{"compound": "monoclinic In3Ga2AlAs6", "space_group": "P2", "system": "Mg at the In position (site 2 of 2), 1/6 substitution", "method": "HSE06", "substitutional energy [eV]": 0.4}
{"compound": "Li3RhH4", "space_group": "Cmcm", "system": "Pt substituting for Rh, 1 in 8", "method": "r2SCAN", "substitutional energy [eV]": -0.2}
{"compound": "Zr2NiSi2", "space_group": "C2/m", "system": "Sb substituting for Si (4-fold site), 1 in 12", "method": "BEEF-vdW", "remark": "doubtful: it includes the strain energy of another functional's geometry", "substitutional energy [eV]": 1.3}
{"compound": "orthorhombic In4Al2P5As", "space_group": "Pmm2", "system": "Ti at the Al position (site 1 of 2), 1/4 substitution", "method": "r2SCAN", "substitutional energy [eV]": 0.5}
{"compound": "trigonal TiTa2WN4", "space_group": "P3m1", "system": "Pb at the Ta position (site 1 of 2), 1/8 substitution", "method": "LDA", "remark": "doubtful: it includes the strain energy of another functional's geometry", "substitutional energy [eV]": 7.5}
{"compound": "Zr2NbSe6", "system": "Te at the Se position (next to 1 Nb and 2 Zr) in a sheet, 1/18 substitution", "method": "rev-vdW-DF2", "remark": "doubtful: it includes the strain energy of another functional's geometry", "substitutional energy [eV]": 0.7}
{"compound": "orthorhombic Rb2AuBi", "space_group": "Cmcm", "system": "Mn at the Au position, 1/8 substitution", "method": "r2SCAN", "substitutional energy [eV]": 1.2}
{"compound": "cubic VMnFeAl", "space_group": "F-43m", "system": "Ge at the Al position, 1/8 substitution", "method": "SCAN+rVV10", "remark": "doubtful: it includes the strain energy of another functional's geometry", "substitutional energy [eV]": 0.0}
{"compound": "monoclinic Cd3ZnS2Te2", "space_group": "Pm", "system": "I at the S position (next to 4 Cd), 1/8 substitution", "method": "r2SCAN", "substitutional energy [eV]": 1.5}
{"compound": "chalcopyrite AgGaS2", "system": "Lu at the Ag position, 1/10 substitution", "method": "HSE06", "remark": "doubtful: it includes the strain energy of another functional's geometry", "substitutional energy [eV]": 0.2}
{"compound": "orthorhombic HfGeSi2O8", "space_group": "Cmm2", "system": "S at the O position (next to 1 Ge, 1 Hf and 1 Si), 1/16 substitution", "method": "r2SCAN", "substitutional energy [eV]": 4.4}
{"compound": "beta-InSe", "space_group": "P63/mmc", "system": "Mo substituting for In, 1 in 16", "method": "r²SCAN+rVV10", "remark": "doubtful: it includes the strain energy of another functional's geometry", "substitutional energy [eV]": 2.8}